Q: What does r2SCAN meta-GGA give for TlNaCl₄ (I4₁/a, no. 88)?
A: The mean atomic volume is 27 Å^3/atom.

Task: estimate the AM05 result for a (100) slab of InCu₂Sc₂ (P4/mbm, no. 127) (14.3 Å thick film).
Answer: work function φ 2.9 eV

Q: What does vdW-DF-cx give for the point defect Se_O (site 1 of 3) in V₂K₄O₇ (C2/m, no. 12) (Se doping level: 14.3%)?
A: The calculated maximum gap around the Fermi energy is 2.629 eV and the calculated ε(lowest unoccupied) − ε(highest occupied) is 2.629 eV.

Task: estimate the PET-OMat-S (machine-learned potential) result for GaTi₃N (P4/mbm, no. 127).
Answer: polycrystalline shear modulus in the Voigt-Reuss-Hill approximation 59.50 GPa, VRH Young's modulus 158.4 GPa, c11 262.6 GPa, c12 95.08 GPa, c13 116.7 GPa and c33 227.9 GPa

Task: estimate the MACE-MPA-0 (machine-learned potential) result for Cd₂Re₃Mn₃Ge₄ (Cmmm, no. 65).
Answer: bulk modulus B0 115 GPa

Task: estimate the v2-sregTM result for Al₃AuCa₃Ge₂ (P31m, no. 157).
Answer: electronic DOS in a window of about ±0.4 eV centered on the Fermi energy 0.209 states/eV per atom

Task: estimate the DFT-LDA result for the (100) surface of Y4BiTe3 (I4/mmm) (15.3 Å film).
Answer: electronic DOS in a window of about ±0.2 eV centered on the Fermi energy 0.498 states/eV per atom

Task: estimate the optPBE-vdW result for a (100) slab of NiRuScSi₂ (I4̄m2, no. 119) (9.6 Å thick film).
Answer: work function φ 4.7 eV

Task: estimate the BEEF-vdW result for a neutral Co vacancy in CoPtNi3Al3 (P4mm) (32-atom cell).
Answer: electronic DOS in a window of about ±0.4 eV centered on the Fermi energy 0.710 states/eV per atom

Q: What does DFT (PBEsol) give for the point defect Sc_Ti (site 1 of 2) in MoTi₂C₃ (Pnma, no. 62) (1 out of 16)?
A: The ΔE_sub is 0.6 eV.

Q: What does DFT (PBEsol) give for the point defect Au_Cu in Cu₂AgPt (I4/mmm, no. 139) (1 out of 16)?
A: The electronic DOS in a window of about ±0.4 eV centered on the Fermi energy is 0.321 states/eV per atom.

Q: What does PET-MAD-S 1.6 (machine-learned potential) give for ZnRuZr₂ (P4/mmm, no. 123)?
A: The c44 is 31.12 GPa, the polycrystalline Poisson's ratio ν (Hill average) is 0.382, the vL (polycrystal) is 4.416 km/s, the vt (polycrystal) is 1.930 km/s and the θD from the mean sound velocity is 248.0 K.

Task: estimate the HSE06 hybrid DFT result for Hf substituting for Mn in MnGa4 (R-3m) (1 in 6) (remark: doubtful: it includes the strain energy of another functional's geometry).
Answer: ΔE_sub 0.6 eV

Q: What does HSE06 hybrid DFT give for a (111) slab of Mn₈N (Fm3̄m, no. 225) (8.2 Å thick film) (remark: doubtful: this k-mesh is coarse for a metal)?
A: The work function φ is 4.5 eV.

Task: estimate the HSE06 hybrid DFT result for the point defect K_Sr in orthorhombic perovskite SnSrO₃ (Pnma, no. 62) (1 out of 8).
Answer: ΔE_sub 5.9 eV

Task: estimate the HSE06 hybrid DFT result for the point defect Ta_Mg in B8 MgTe (1 out of 36) (remark: doubtful).
Answer: calculated ε(lowest unoccupied) − ε(highest occupied) 0.528 eV

Task: estimate the r2SCAN meta-GGA result for a (0001) slab of Ga₈Pd₆Mg (R3̄, no. 148) (10.3 Å thick film).
Answer: work function φ 4.5 eV

Q: What does r2SCAN+SOC give for a (001) slab of InZn₂La (Pmma, no. 51) (15.3 Å thick film)?
A: The electronic DOS in a window of about ±0.2 eV centered on the Fermi energy is 0.469 states/eV per atom.

Task: estimate the HSE06 hybrid DFT result for a (100) slab of CuPtFe (Imm2, no. 44) (4.0 Å thick film).
Answer: net spin moment 1.3 μB/atom

Q: What does HSE06 hybrid DFT give for Ga₂CuAuLa (P4/nmm, no. 129)?
A: The electronic DOS in a window of about ±0.2 eV centered on the Fermi energy is 0.473 states/eV per atom.

Task: estimate the N12 result for the neutral point defect v_Ni in Cu₇Ni (P2/m, no. 10) (supercell of 32 atoms, under nickel-rich conditions) (remark: doubtful: it includes the strain energy of another functional's geometry).
Answer: E_form 1.5 eV

Q: What does MACE-MPA-0 (machine-learned potential) give for FeRh2Ge (I4/mmm) (remark: without LO-TO splitting)?
A: The highest phonon wavenumber at q = 0 (without LO–TO splitting) is 198 cm-1.

Q: What does vdW-DF2 give for SnGaNiSiO₆ (R3, no. 146)?
A: The calculated VBM–CBM gap is 0.0 eV.

Task: estimate the PBEsol+D3 result for a (100) slab of AlHg₂AgSe₄ (I4̄2m, no. 121) (9.0 Å thick film) (remark: doubtful: it includes the strain energy of another functional's geometry).
Answer: surface formation energy 0.6 J/m²

Q: What does r2SCAN meta-GGA give for the point defect Cd_Cu in CuPt₂S₄ (P2/m, no. 10) (1 out of 4)?
A: The length of lattice vector a is 6.284 Å, the unit cell dimension b is 6.987 Å, the c-axis length is 6.586 Å, the mean dopant-site bond length (CN = 4) is 2.523 Å and the per-atom volume change ΔV/V0 is 3.195 %.

Q: What does HSE06 hybrid DFT give for the point defect Fe_Pt (site 2 of 2) in Pt₄SnS₁₀ (P1̄, no. 2) (1 out of 8) (remark: doubtful: it includes the strain energy of another functional's geometry)?
A: The ΔE_sub is 0.9 eV.

Task: estimate the HSE06 hybrid DFT result for ordered Ge₀.₅Si₀.₅O₂ (I4̄, no. 82).
Answer: calculated maximum gap around the Fermi energy 6.803 eV and calculated ε(lowest unoccupied) − ε(highest occupied) 6.803 eV

Q: What does r2SCAN+rVV10 give for the point defect Sr_K (site 1 of 2) in alpha-KTe (1 out of 18) (remark: doubtful: it includes the strain energy of another functional's geometry)?
A: The ΔE_sub is -1.7 eV.

Task: estimate the HISS result for a (010) slab of KCN₆O₂ (P1̄, no. 2) (12.1 Å thick film).
Answer: ionisation energy 8.1 eV

Task: estimate the MACE-MPA-0 (machine-learned potential) result for Zr3Ti3SiAs2 (P-62m).
Answer: polycrystalline shear modulus in the Voigt-Reuss-Hill approximation 83.74 GPa, VRH Young's modulus 211.1 GPa, c11 244.6 GPa, c12 101.4 GPa, c13 97.32 GPa and c33 240.4 GPa

Task: estimate the rev-vdW-DF2 result for Cd substituting for Bi (8-fold site) in CaRhBi2 (P4/nmm) (1 in 16).
Answer: electronic DOS in a window of about ±0.4 eV centered on the Fermi energy 0.585 states/eV per atom

Task: estimate the DD-RSH-CAM result for the point defect In_Sc in ScRbGeBr₆ (P312, no. 149) (1 out of 6).
Answer: calculated maximum gap around the Fermi energy 4.561 eV and calculated ε(lowest unoccupied) − ε(highest occupied) 4.561 eV